DFT results

orthorhombic tin tungstate, Si in an interstitial position by r²SCAN, against HSE06's band edges → defect's acceptor level, above the valence-band top 1.61 eV, defect's deepest level, from the nearer band edge 0.71 eV
Ga₃AsTe₂Se (Cm), Ge on the As site by r²SCAN+rVV10, against HSE06's band edges → defect's acceptor level, above the valence-band top 0.00 eV, defect's deepest level, from the nearer band edge 0.00 eV
Ca₂Ga₂O₅ (Ima2), Zn on the Ga site by r²SCAN, against HSE06's band edges → defect's acceptor level, above the valence-band top 1.17 eV, defect's deepest level, from the nearer band edge 1.17 eV
hexagonal zinc selenide, Cu on the Zn site by r²SCAN, against HSE06's band edges → defect's acceptor level, above the valence-band top 1.09 eV, defect's deepest level, from the nearer band edge 1.09 eV